NbVN2 [P-6m2], zirconium substitutional on niobium, 25% Zr doping; DFT-PBE (remark: doubtful); electronic density of states near the Fermi level (within about 0.4 eV) 0.306 states/eV per atom
WSiC2 [P63mc], neutral Si interstitial, 32-atom cell; DFT-PBE; electronic density of states near the Fermi level (within about 0.4 eV) 0.360 states/eV per atom
HfCoNiSi2 [C2/m], neutral cobalt antisite on the hafnium site, 30-atom host supercell; vdW-DF-cx; electronic density of states near the Fermi level (within about 0.4 eV) 0.656 states/eV per atom; spin polarization P close to the Fermi level -2.19 %; total spin moment m_s of the cell 0.386 μ_B; maximum atom-resolved spin moment 0.348 μ_B
Te [Pm-3m]; DFT-r2SCAN; electronic density of states near the Fermi level (within about 0.4 eV) 0.557 states/eV per atom